Calculations on a surface Si atom (bonded to 3 Si, and to Hf of the adsorbate; 0.1 Å above the adsorbate-free surface's top heavy atom) beside the adsorbed product of the step Si-H* + HfCl4 → Si-HfCl3* + HCl on Si(111), with one H on each top Si atom (coverage 0.87 per nm²) with r2SCAN on r2SCAN+rVV10 geometries (remark: the product may have lower forms) yield a Si Bader charge (ground state) of -0.24 e and a QTAIM charge of Si in the presence of the core hole, including the hole's charge of -1.49 e.

Calculations on C on Si's site next to Zr on Si's site in alpha-quartz SiO2 (space group P3221) (charge 0) with DFT (r2SCAN) yield a Bader charge of one Si atom 3.2 Å from the defect center of 3.23 e, a Bader charge of one Si atom 3.5 Å from the defect center of 3.22 e, a Si Bader charge averaged over 2 atoms located 3.8 Å from the center of the defect of 3.23 e, a Bader charge of one O atom 4.1 Å from the defect center of -1.61 e, a Bader charge of one Si atom 4.1 Å from the defect center of 3.22 e and a Bader charge of one Si atom 4.7 Å from the defect center of 3.22 e.

Calculations on a surface Si atom (bonded to 4 Ni and Si, and to N of the adsorbate; 0.1 Å above the adsorbate-free surface's top heavy atom) beside reacted SiH(NMe2)3 (split into C6H18N3Si (on Si) and H (on Ni)) on clean NiSi(010) (Pnma setting, b the shortest axis) (θ = 0.89 nm⁻²) with r2SCAN on r2SCAN+rVV10 geometries (remark: the thin slab distorts; the surface is metastable, as it has a lower form; other products may be lower) yield a Si Bader charge (ground state) of 0.86 e and a QTAIM charge of Si in the presence of the core hole, including the hole's charge of 0.07 e.

Calculations on a Si atom (bonded to 4 O at 1.62 to 1.67 Å; 5.0 Å into the amorphous SiO2 from the electrode's outer plane) in a stack of Ru(0001)/a-SiO2/Ru(0001) stack with 1.1 extra O atoms per nm² with DFT (r2SCAN) (remark: one small model of the interface) yield a Si Bader charge (ground state) of 3.32 e and a core-hole-induced increase in on-site electron occupation for bands within about 1 eV of EF of 0.05.

Calculations on a vanadium-on-Si substitution in beta-Si3N4 (charge +1, atom: Si with 4 N at 1.72 to 1.77 Å, 3.1 Å from the defect) with DFT (r2SCAN) yield a net Bader charge on Si in the ground state of 3.08 e and a change in Si Bader charge relative to the perfect crystal of 0.00 e.

Calculations on the point defect In_Si in 4H-SiC (space group P6_3mc) (4H polytype, charge -1, on the Si site with 4 C at 1.89 to 1.90 Å, atom: Si with 4 C at 1.83 to 1.91 Å, 3.1 Å from the defect) with DFT (r2SCAN) yield a net Bader charge on Si in the ground state of 2.74 e and a change in Si Bader charge relative to the perfect crystal of 0.01 e.

Calculations on a Si atom (in H8NSi3; bonded to 3 H and N; Si-N 1.72 Å) of reacted trisilylamine (split into H8NSi3 (on Ge) and H (on Ge)) on bare Ge(100) slab with p(2×2) dimer buckling (θ = 0.78 nm⁻²) with r2SCAN on r2SCAN+rVV10 geometries (remark: other products may be lower) yield a Si Bader charge (ground state) of 2.71 e, a QTAIM charge of Si in the presence of the core hole, including the hole's charge of 1.96 e and a screening electrons gained by the adsorbate with the core hole (Bader count, which overstates charge transfer) of 0.37.

With r2SCAN on r2SCAN+rVV10 geometries, we obtain for a Si atom (bonded to 2 H and 2 I, and to O of the surface) of intact adsorbed SiH2I2 on amorphous InGaZnO4 with 6.9 OH per nm² (coverage 0.86 per nm²) (remark: one small patch, and a learned potential made the glass; the surface is metastable, as it has a lower form; at best metastable, as a reacted form is lower) a Si Bader charge (ground state) of 2.46 e, a QTAIM charge of Si in the presence of the core hole, including the hole's charge of 1.40 e and a screening electrons gained by the adsorbate with the core hole (Bader count, which overstates charge transfer) of 0.26.

Calculations on Si migration by the vacancy mechanism in TiAl3 (space group I4/mmm) (on Al's site, paired with a vacancy of Al) with DFT (r2SCAN) yield a net Bader charge of the Si atom in the transition state of -1.71 e, a magnetic moment of Si at the transition state of 0.0 μB, a defect relaxation volume in the saddle-point configuration of -5.2 Å3, a closest Si-Al contact in the saddle-point configuration of 2.65 angstrom and a closest Si-Ti contact in the saddle-point configuration of 2.79 angstrom.

With r2SCAN on r2SCAN+rVV10 geometries, we obtain for a Si atom (in SiH; bonded to H, and to 3 Rh of the surface) of reacted SiH3 (split into SiH (on Rh) and 2 × H (on Rh)) on pristine Rh(111) (θ = 1.01 nm⁻²) (remark: other products may be lower) a Si Bader charge (ground state) of 1.65 e, a QTAIM charge of Si in the presence of the core hole, including the hole's charge of 0.45 e and a screening electrons gained by the adsorbate with the core hole (Bader count, which overstates charge transfer) of 1.86.

With DFT (r2SCAN), we obtain for P on Si's site in Si2N2O (space group Cmc21) (charge +1, atom: Si with 1 O at 1.69 Å and 3 N at 1.71 to 1.72 Å, 3.2 Å from the defect) a net Bader charge on Si in the ground state of 3.12 e and a change in Si Bader charge relative to the perfect crystal of -0.01 e.

With DFT (r2SCAN), we obtain for the Al_Zr–Si_Hf complex in HfZrO4 (space group Pc) (polar orthorhombic phase, Hf and Zr in alternate (001) planes, charge -1, atom: Si with 5 O at 1.72 to 1.87 Å, part of the defect) a net Bader charge on Si in the ground state of 3.18 e.